face-centered cubic Au by WC → DOS within ~0.4 eV of E$_{F}$ 0.295 states/eV per atom, Hill-averaged shear modulus G$_{H}$ 34.09 GPa, Hill Young's modulus E$_{H}$ 96.58 GPa, elastic stiffness coefficient c$_{11}$ 211.0 GPa, elastic stiffness coefficient c$_{12}$ 184.1 GPa, elastic stiffness coefficient c$_{44}$ 62.29 GPa [experimental value: shear modulus = 27.5 GPa, Young's modulus = 82.7 GPa (fcc), C11 = 186 GPa (fcc), C12 = 157 GPa (single crystal, 298 K, adiabatic), C44 = 42 GPa (fcc, 298 K)]
ordered In$_{0.5}$Ga$_{0.5}$Te (No. 187), neutral vacancy on the Te sublattice (V$_\text{Te}$) (next to 3 Ga), 32 atoms per supercell, pure elements as reference by PET-OMat-S+D3(BJ) (machine-learned potential) → E$_{f}$ 2.20 eV
Si2GeSn (P3m1), (11-20) surface, 6.1 Å film, hydrogen-capped by PET-MAD-S 1.6 (machine-learned potential) → surface formation energy with respect to the bulk and H$_{2}$ molecules 0.285 J/m²
Re$_{3}$N (11$\bar{2}$0) (No. 187), 8.4 Å thick film by DFT-LDA (remark: doubtful: it includes the strain energy of another functional's geometry) → surface energy per unit area 4.19 J/m²
ordered Cd$_{0.5}$Mg$_{0.5}$S$_{0.75}$Se$_{0.25}$ (No. 25), Bi-for-Mg substitution (Bi$_\text{Mg}$) (next to 4 S), Bi doping level: 25% by PBEsol+D3(BJ) (remark: doubtful) → net spin magnetisation per cell 0.359 μ_B, highest spin magnetic moment among all atomic sites 0.190 μ_B
Cd$_{3}$CoSe$_{4}$ (No. 38) by DFT (PBE) → highest spin magnetic moment among all atomic sites 2.318 μ_B
Cu5NiO8 (R-3m) by SevenNet-0 (machine-learned potential) → S-wave velocity of the polycrystalline material 1.898 km s⁻¹, Debye temperature (elastic) 295.6 K
Ni3Sn-type LaAl$_{3}$ (0001), 9.2 Å thick film by PET-MAD-S 1.6 (machine-learned potential) → surface energy per unit area 1.13 J/m²
9R-ZnS by HSE06@PBE → calculated largest gap near E$_{F}$ 3.193 eV, calculated HOMO-LUMO gap 3.193 eV [experimental value: ZnS (phase not stated): band gap = 3.7 eV (bulk)]
Ga2AlAs2Sb (Imm2), neutral Al vacancy, 30-atom cell, from the pure elements by PET-OMat-S (machine-learned potential) → E$_{f}$ 2.27 eV
alpha-WB (I41/amd), (110) surface, 4.4 Å film by DFT (PBE) → DOS within ~0.4 eV of E$_{F}$ 0.453 states/eV per atom
CuPt-ordered In$_{0.5}$Ga$_{0.5}$Sb (11$\bar{2}$0) (No. 160), 4.4 Å thick film by PET-MAD-S 1.6 (machine-learned potential) → surface energy per unit area 0.41 J/m²